Computed values

Si [Fd-3m, No. 227], ordered alloy with As substituting for 1 of 16 Si atoms, neutral Si$_{15}$As supercell, space group F-43m; r²SCAN (remark: good to about 1 Å³); volume change per As atom (from the pure host): 0.8 Å³